Simulation summary

- TiCl4-adsorbed hydroxylated m-HfO2 (001) surface, 7.6 bridging OH groups/nm², non-dissociative adsorption, θ = 0.95 nm⁻²: r2SCAN+rVV10 (remark: not checked against measurements) electronic adsorption energy ΔE_ads, exothermic negative -2.17 eV
- pyridine adsorbed on β-Si3N4(0001) with 6.0 F and 6.0 NH per nm², coverage 0.67 per nm², intact: RPA+rSE@PBEsol//r2SCAN+rVV10 (remark: not checked against measurements) electronic adsorption energy ΔE_ads, exothermic negative -0.45 eV
- O2 on the (111) surface of iridium precovered with 2.9 PF3 species per nm², supercell area of 1.03 nm²: rev-vdW-DF2 (remark: this method missed its lab check on clean surfaces) adsorbate binding energy (negative = attractive) -1.55 eV, adsorption energy penalty vs. the clean surface (positive = weaker binding) 0.04 eV
- atomic N adsorbed on amorphous SiO2 with 4.1 F per nm², coverage 0.69 per nm²: RPBE-D3//r2SCAN+rVV10 (remark: not checked against measurements; distant slab atoms move, so it may depend on the cell's size; one small patch, and a learned potential made the glass; the surface is metastable, as it has a lower form; a bond of the surface opens) electronic adsorption energy ΔE_ads, exothermic negative -1.04 eV, adsorption energy with respect to 1/2 N2(g) 4.02 eV
- HfI4 on Si(100)(2×1) with a single OH and a single H on each dimer, the OH groups aligned on one side of the row, non-dissociative adsorption, θ = 0.85 nm⁻²: r2SCAN+rVV10 (remark: not checked against measurements) electronic adsorption energy ΔE_ads, exothermic negative -1.08 eV
- CH3CH(CH3)NCH2 adspecies on the Si termination of CoSi2(111): rev-vdW-DF2 (remark: this method missed its lab check) adsorbate binding energy (negative = attractive) -1.50 eV, formation energy w.r.t. CH4(g) + NH3(g) + H2(g) 2.67 eV
- AlHF2 on Ru(0001): optB88-vdW//rev-vdW-DF2 (remark: the same calculation in rev-vdW-DF2 missed its lab check) adsorbate binding energy (negative = attractive) -2.35 eV, formation energy w.r.t. Al(s) + HF(g) + H2(g) -4.85 eV
- CH4 adsorbed on the Hf/N-terminated HfN(100) surface: optB88-vdW//rev-vdW-DF2 (remark: the same calculation in rev-vdW-DF2 missed its lab check; the program warned about an electronic state) adsorbate binding energy (negative = attractive) -0.25 eV